Compound & Symmetry & Case & Theory & Remark & Result & lab value \\
\hline
ordered In$_{0.25}$Ga$_{0.75}$N & Cm, #8 & -3% biaxial strain in the (100) plane & PET-OMAD-S+D3(BJ) (machine-learned potential) & - & strain energy 25.08 meV per atom; half-trace of the in-plane stress tensor (compression negative) -11.47 GPa & - \\
ordered PdGe$_{0.25}$Si$_{0.75}$ & Pm, #6 & - & RPBE & - & ΔE$_f$ -0.45 eV per atom & - \\
ZrTaC2 & P4/mmm & - & PW91 & - & volume per atom 12.0 A^3/atom & - \\
L12 AuAg3 & Pm-3m & - & DFT-PBEsol & - & bulk modulus B 132 GPa & - \\
CaInAs & P6$_3$/mmc, #194 & - & MACE-MPA-0 (machine-learned potential) & - & volume per atom 25.9 A^3/atom & - \\
Mo$_5$Ge$_3$ & I4/mcm, #140 & - & DFT-PBEsol & - & DOS within ~0.4 eV of E$_F$ 0.655 states/eV per atom & - \\
ordered CsNiCl$_{1.5}$I$_{1.5}$ & Cm, #8 & spins ferromagnetic & vdW-DF & - & volume per atom 36.0 A^3/atom & - \\
MgCo$_6$Ge$_6$ & P6/mmm, #191 & +1% biaxial strain in the (10-10) plane, other dimensions held & SevenNet-l3i5 (machine-learned potential) & - & strain energy 3.150 meV per atom; half-trace of the in-plane stress tensor (compression negative) 3.701 GPa & - \\
FeSe (iron selenide) & P4/nmm, #129 & - & rev-vdW-DF2 & doubtful & unit cell dimension a 3.643 Å; c-axis lattice parameter 5.472 Å; crystal density 6.166 g/cm3; mean NN distance 2.300 Å & a = 3.775, c = 5.527 Å (B10), density = 6.7 g/cm³ (300 K) \\
AgAu2 & Immm & -1.5% biaxial strain in the (001) plane & PET-OMat-S (machine-learned potential) & without LO-TO splitting & ω$_{max}$(Γ) 133 cm⁻¹ & - \\
Ga8P5As2Sb & R3m & - & DFT-PBEsol & - & ΔE$_f$ -0.31 eV per atom & - \\
ordered Al$_{0.5}$In$_{0.5}$GaO$_3$ & R3, #146 & - & MACE-MPA-0+D3(BJ) (machine-learned potential) & without LO-TO splitting & ω$_{max}$(Γ) 663 cm⁻¹ & - \\
MnNiTe$_2$ & R3m, #160 & - & DFT (LDA) & - & DOS within ~0.2 eV of E$_F$ 0.504 states/eV per atom; mean Fermi velocity ⟨v$_F$⟩ 3.919 10⁵ m/s; spin polarization near the Fermi level 28.97 %; largest local magnetic moment (spin contribution) 2.962 μ_B & - \\
Ba$_2$FeNbO$_6$ (barium iron niobate) & P4/mmm, #123 & -3% biaxial strain in the (110) plane, other dimensions held & DFT-PBEsol & not the ground state & DOS within ~0.2 eV of E$_F$ 0.259 states/eV per atom; spin polarization near the Fermi level -37.42 %; largest local magnetic moment (spin contribution) 2.979 μ_B; strain energy 25.80 meV per atom; half-trace of the in-plane stress tensor (compression negative) -10.71 GPa & - \\
Pt$_3$Se$_4$S$_2$ & - & isolated sheet & HSE06@PBE & - & ionization energy 6.37 eV & - \\
WTaSe3Te & P3m1 & +1.2% biaxial strain in the (0001) plane & rev-vdW-DF2 & - & ε$_⊥$ (normal to the (0001) plane) -0.587 % & - \\
CdZnS2 & R3m & -0.5% biaxial strain in the (10-10) plane & AM05 & - & calculated lowest direct bandgap 1.310 eV & - \\
ZnSnGe$_2$O$_4$ & I4mm, #107 & - & rev-vdW-DF2 & - & ΔE$_f$ -1.31 eV per atom & - \\
ZrSi3C4 & P3m1 & - & PBE0@PBE & - & calculated VBM–CBM gap 1.71 eV & - \\
TiV$_2$WN$_4$ & Pmm2, #25 & +1.6% biaxial strain in the (001) plane & DFT-PBE & - & volume per atom 9.6 A^3/atom & - \\
Ba$_4$Zr$_2$SnPbO$_{12}$ & I4/mmm, #139 & - & DFT-PBEsol & - & calculated VBM–CBM gap 1.30 eV & - \\
Sr$_2$ZrRuO$_6$ & I4/m, #87 & -4.5% biaxial strain in the (001) plane, other dimensions held & DFT (r2SCAN) & - & magnetization M 0.20 Bohr magnetons per atom & - \\
ordered NaCl$_{0.5}$Br$_{0.5}$ & R$\bar{3}$m, #166 & - & DFT-PBE & doubtful & lowest Γ-point phonon frequency excluding acoustic modes (imaginary reported as negative) 85.52 cm⁻¹ & - \\
fluorite-type Al$_2$Cu & - & -3% biaxial strain in the (001) plane & DFT (r2SCAN) & without LO-TO splitting & ω$_{max}$(Γ) 332 cm⁻¹ & - \\
zinc-blende Si$_{0.5}$Ge$_{0.5}$ & - & - & GFN1-xTB (tight binding) & - & arithmetic mean of the Voigt and Reuss shear moduli 39.41 GPa; VRH-averaged elastic modulus E 100.9 GPa; single-crystal elastic constant C11 114.8 GPa; single-crystal elastic constant C12 57.25 GPa; single-crystal elastic constant C44 48.65 GPa; Voigt-Reuss-Hill Poisson ratio ν$_{VRH}$ 0.280 & - \\
TaNbN2 & P-6m2 & +3% biaxial strain in the (0001) plane & PET-MAD-S 1.6 (machine-learned potential) & - & volume per atom 11.2 A^3/atom & - \\
SnSi4C5 & P3m1 & -0.8% biaxial strain in the (0001) plane & GFN1-xTB (tight binding) & - & volume per atom 11.5 A^3/atom & - \\
Lu$_4$Sb$_2$O & I4/mmm, #139 & - & MACE-MPA-0 (machine-learned potential) & doubtful: it relaxed to a cell whose proportions differ from the given one's by over 8% & lowest Γ-point phonon frequency excluding acoustic modes (imaginary reported as negative) -111.1 cm⁻¹ & - \\
Ti$_2$WNiSi$_4$ & Pm, #6 & - & MACE-MPA-0 (machine-learned potential) & without LO-TO splitting & ω$_{max}$(Γ) 422 cm⁻¹ & - \\
BaPbHf$_2$O$_6$ & P4/mmm, #123 & - & DFT-PBEsol & - & unit cell dimension a 4.127 Å; c-axis lattice parameter 8.251 Å; crystal density 9.422 g/cm3; mean NN distance 2.230 Å; minimum first-shell coordination distance d$_{min}$ of Hf 2.045 Å; maximum first-shell Hf–neighbour separation r$_{max}$ 2.081 Å & - \\
NiPt & Pm$\bar{3}$m, #221 & at 1.5 GPa & DFT-PBE & doubtful: it includes the strain energy of another functional's geometry & H − H(CuPt-type) 41.22 meV per atom & - \\
MoRe & P3m1, #156 & - & RPBE & doubtful: it includes the strain energy of another functional's geometry & ΔE$_f$ 0.21 eV per atom & - \\